gas-phase reaction NiF2 → NiF + F by a collision-limit estimate on CCSD(T)//PBE0-D3(BJ) (remark: not checked against measurements; the program warned about an electronic state; a large T1 diagnostic) -> log10 of an upper bound on the high-pressure rate constant in s⁻¹ (200 °C) -39.4, log10 of an upper bound on the high-pressure rate constant in s⁻¹ (300 °C) -29.6, log10 of an upper bound on the high-pressure rate constant in s⁻¹ (400 °C) -22.7
ordered Mg₀.₅Zn₀.₅Se (P4̄m2, tetragonal), Mo at an interstitial site, alloy with an ordered atomic arrangement by DFT-HSE06 (remark: a lower state may be missing; this method missed its lab check on levels) -> emission width at 300 K (hole capture at charge +1) 0.31 eV
(Ca, Hf)-codoped w-AlN with Ca on 8.33% and Hf on 8.33% of cation sites, (0001) film, +3% biaxial strain, Al₄₀Ca₄Hf₄N₄₈ SQS cell, homogeneous polarization switching via the h-BN-like structure by DFT-PBEsol (remark: the same calculation in r2SCAN+rVV10 missed its lab check; real films switch at far lower fields) -> intrinsic coercive field from the path's steepest slope (forward) 15.8 MV/cm, intrinsic coercive field from the path's steepest slope (backward) 15.2 MV/cm
bare (0001) face of beta-Si₃N₄, F atom (in CHF; bonded to C) of reacted CHF3 (split into CHF (on N) and 2 × F (on Si)), θ = 0.67 nm⁻² by PBEsol ΔSCF on r2SCAN+rVV10 geometries (remark: its lab check passed, but had no case like this; the surface is metastable, as it has a lower form; other products may be lower; less sure, as electrons probably drifted into a level that the hole pulls down) -> core-level F 1s binding energy (from the vacuum level of the adsorbate-free surface, calibrated to one measured line) 693.76 eV
MgO (Fm-3m), Al on Mg's site next to N on O's site, charge 0, atom: Al with 1 N at 1.90 Å and 5 O at 2.02 to 2.06 Å, part of the defect by PBEsol ΔSCF on r2SCAN geometries (remark: such values missed their lab check, which had only other elements) -> core-level Al 2p binding-energy shift (relative to Al on Mg's site at charge +1) -0.92 eV
reaction Ti(CH₃)Cl₃(a) + H(a) → TiCl₃(a) + CH₄(a) on Si-terminated (111) C54-TiSi₂ precovered to 17.6 H per nm², 1.36 nm² of surface per periodic cell by harmonic transition-state theory on rev-vdW-DF2 (remark: this method missed its lab check on clean surfaces' barriers; the surface itself rearranges; the layer rearranges into a higher form than its reference, and a lower one may exist; it may split as it lands; the layer has a lower arrangement that the search missed; the barrier may be far too high, as the path may not begin at the reactant's lowest pose; the search may have missed a lower arrangement of the layer; may include a further rebuilding of the surface; may be too fast, as any rise to the separated fragments isn't counted) -> log10 of the forward rate constant in s⁻¹ (200 °C, per site at unit coverages) 0.1, log10 of the forward rate constant in s⁻¹ (300 °C, per site at unit coverages) 2.6, log10 of the forward rate constant in s⁻¹ (400 °C, per site at unit coverages) 4.3
amorphous In-Zn oxide (In:Zn = 2:1), O atom (bonded to 4 In; 3.52 Å from the defect) at an O vacancy holding two H (charge 0; as two H on metals; the missing O was bonded to 4 In; nearest metals In at 1.7 Å, In at 2.4 Å, In at 2.4 Å, In at 2.8 Å and Zn at 3.7 Å) by HSE06 on r2SCAN geometries (remark: such values missed their lab check; a learned potential made the glass; includes a lasting rearrangement of the glass) -> quadrupole coupling C_Q of ¹⁷O -2.45 MHz
V at the coincidence interface of Cu(111) with bcc Ta(110), one solute atom per 0.78 nm², matched at 14:10 surface cells, rotated by 10.2°, Ta strained by 3.1% and -2.7% by DFT-r2SCAN (remark: not checked against measurements; an idealized interface, with no sites tried inside the Ta) -> segregation energy from a substitutional site in bulk Cu (negative if bound) (most stable site) -0.48 eV
c-diindium trioxide, Ni substitutional on In, In(S₆) site, -1 charge state, 2 unpaired electrons, without free-carrier scattering, defect density 1×10^20 cm^-3 by r2SCAN + T-matrix and Boltzmann transport (remark: this method missed its lab check on dopants that give free carriers; the defect's scattering is probably a little low; leaves out scattering by the defect's spin or reorientation) -> reduction of the lattice thermal conductivity at 300 K 3.9 %, added thermal resistivity at 300 K 3.0 m K/kW
an O vacancy near the interface of monoclinic HfO2(001) on amorphous SiO2, 2.2 Å into the amorphous SiO2 from interface 1, total charge 0, reaction: among the atoms of Si-Si + NH3, a step that breaks Si-Si and N-H and forms Hf-O, Hf-N, Hf-O, Si-O and Si-H by HISS (remark: one path at one site in one model; not checked against measurements) -> reaction energy (final less initial state) -2.58 eV
amorphous SiO₂ surface with F at an areal density of 4.1 atoms/nm², N atom (bonded to 3 C, and to Si of the surface) of intact adsorbed NMe3, θ = 0.69 nm⁻² by r2SCAN+rVV10 (remark: one small patch, and a learned potential made the glass; the surface is metastable, as it has a lower form) -> bond length N-C 1.48 Å, bond length N-Si (to the surface) 2.16 Å, height above the adsorbate-free surface's top heavy atom 1.2 Å
amorphous InGaZnO_x (In/Ga/Zn molar ratio 2/3/1), O atom (bonded to 2 Ga and 1 Zn; 3.31 Å from the defect) at an O vacancy (charge +2; the missing O was bonded to 2 In and 1 Ga; nearest metals In at 1.7 Å, Ga at 2.1 Å, In at 2.5 Å, Ga at 2.8 Å and Zn at 3.0 Å) by LAK on r2SCAN geometries (remark: such values missed their lab check; a learned potential made the glass; includes a lasting rearrangement of the glass) -> quadrupole coupling C_Q of ¹⁷O 5.21 MHz
monoclinic hafnium(IV) oxide, Cu at an interstitial site complexed with an Al substitutional on Hf, charge +3, spin 1/2, about C1 symmetry, nucleus: O with 3 Hf at 2.05 to 2.14 Å, 2.53 Å from the atom with the most spin by r2SCAN on HSE06 geometries -> quadrupole coupling eQVzz/h of ¹⁷O -1.63 MHz, net spin on the atom (in its Voronoi cell) 0.142 electrons
(101̄0)-oriented AlN functionalized with a single NH₂ at every surface Al site and a single H at every surface N site, reaction N-H* + Ti(OiPr)4 → N-Ti(OiPr)3* + iPrOH (first ligand exchange), calculated in a cell of 0.93 square nanometers by transition-state theory on rev-vdW-DF2//r2SCAN+rVV10 (remark: r2SCAN+rVV10 missed its lab check on barriers; crowded by its periodic images; the products lie above the transition state) -> log10 of the rate constant of crossing the barrier in s⁻¹ (from the adsorbed state, 100 °C) 3.1, log10 of the rate constant of crossing the barrier in s⁻¹ (from the adsorbed state, 200 °C) 5.0, log10 of the rate constant of crossing the barrier in s⁻¹ (from the adsorbed state, 300 °C) 6.2, log10 of the rate constant of crossing the barrier in s⁻¹ (from the adsorbed state, 400 °C) 7.1
(100) surface of silicon, initially bare with p(2×2) buckled dimers, after addition of 10.2 chlorine atoms per square nanometer, one impact of a neutral 25 eV Xe atom, incident along the surface normal, on a trajectory passing 1.55 Å from the Cl atom 0.7 Å below the top and 1.81 Å from the Cl atom 1.9 Å below the top, substrate at 0 K, depth measured down from the topmost host atom, negative above it by r2SCAN molecular dynamics (remark: one trajectory, not a mean) -> kinetic energy of the projectile (at 74.1 fs) 11.09 eV, kinetic energy of the projectile (at 159.6 fs) 2.70 eV, kinetic energy of the projectile (at 321.6 fs) 2.14 eV, kinetic energy of the projectile (at 474.6 fs) 3.52 eV, kinetic energy of the projectile (at 582.6 fs) 3.82 eV
gallium monoarsenide, Sn substitutional on As, defect conc. 1E20/cm3, q = +1, 2 unpaired e⁻, excl. free-carrier scattering by PBEsol (partly with r2SCAN force constants) + T-matrix and Boltzmann transport (remark: the same calculation in r2SCAN missed its lab check on dopants that give free carriers; the defect's scattering is probably a little low; leaves out scattering by the defect's spin or reorientation; rough, as its electronic state depends on the k-points) -> mean phonon-defect scattering rate from the force-constant change alone (0.5 THz) 0.070 ns⁻¹, mean phonon-defect scattering rate from the force-constant change alone (1 THz) 1.5 ns⁻¹, mean phonon-defect scattering rate from the force-constant change alone (1.5 THz) 18 ns⁻¹, mean phonon-defect scattering rate from the force-constant change alone (2 THz) 67 ns⁻¹, mean phonon-defect scattering rate from the force-constant change alone (3 THz) 67 ns⁻¹, mean phonon-defect scattering rate from the force-constant change alone (4 THz) 7.8 ns⁻¹